| compound | space group | system | functional | remark | isotropic ²⁷Al hyperfine coupling a [MHz] | axial ²⁷Al hyperfine coupling b (A∥ = a + 2b) [MHz] |
|---|---|---|---|---|---|---|
| wurtzite AlN | P63mc | N on Al's site, charge -1, spin 1/2, about Cs symmetry, nucleus: Al with 4 N at 1.85 to 1.92 Å, 2.98 Å from the atom with the most spin, mean of 2 alike | PBEsol on HSE06 geometries | the isotropic part lacks core polarization | -3.76 | 0.67 |
| corundum (Al2O3) | - | phosphorus substituting for aluminum (P(Al)), charge -1, spin 1/2, about C3 symmetry, nucleus: Al with 6 O at 1.87 to 1.98 Å, 3.18 Å from the atom with the most spin | r2SCAN on HSE06 geometries | the isotropic part lacks core polarization | -6.19 | 0.90 |